* NiAl (Pm-3m), Be-on-Al substitution (Be_Al): r2SCAN (remark: not checked against measurements) Be impurity formation energy, referenced to bulk Be and bulk Al 0.83 eV